Al2BAs3 in I-4m2 / PET-OMAD-S (machine-learned potential) / V/N 19.6 Å3/atom